Calculated properties

Within DFT-r2SCAN, rhombohedral Sr2SeTe (No. 160) is found to have a calculated E_g of 2.86 eV.

tetragonal TiTaZn2 (No. 123) was studied in DFT-r2SCAN, where its heat of formation equals -0.15 eV/atom.